Computed values

According to GGA-PBE, PtNiGe in I-4m2 (-1.5% biaxial strain in the (001) plane) has a density of states within about 0.2 eV of the Fermi energy of 0.347 states/eV per atom, a mean Fermi speed of 8.124 10⁵ m/s, a strain-induced change in total energy of 3.383 meV per atom and an average of the two in-plane principal stresses (tension taken as positive) of -2.161 GPa. At the GGA-PBEsol level, Bi$_2$FeAlO$_6$ in P4/mmm (under 6 GPa pressure) shows a magnetic moment of 0.22 μ_B/atom.